DFT results

formula, space group, case, functional, result, lab value
dhcp cobalt, -, -, DFT-PBEsol, average DOS within approximately ±0.2 eV of the Fermi level 0.921 states/eV per atom; mean Fermi velocity ⟨vF⟩ 3.229 10⁵ m/s; spin polarisation in the vicinity of the Fermi level -65.47 %; max. atomic spin moment ms 1.699 μ_B, "Co (phase not stated): ordered moment = 1.71 μB (for Co, spin moment, 3d plus 4s, neutron diffraction)"
tetragonal LaC2, I4/mmm, "neutral O interstitial, 24-atom cell, La-rich", DFT-PBE, ΔEf -2.68 eV, -